Computed values

compound & space group & case & functional & migration barrier for Hg by vacancies along the easiest path [eV] \\
\hline
MgHg3Se4 & P-43m & ion: Hg, by: vacancy, directions: 1 & r2SCAN+rVV10 (on a learned potential's structures, which DFT didn't relax again where its forces were small, with any size correction from that potential's own relaxations) & 0.79 \\